Simulation summary

| Formula | Symmetry | Case | Theory | Computed band gap Eg [eV] |
|---|---|---|---|---|
| Cs4Pb5 | #79 | start: r²SCAN | GW (G0W0@r²SCAN) | 1.4 |
| V20B6C3 | #38 | - | r²SCAN | 0.0 |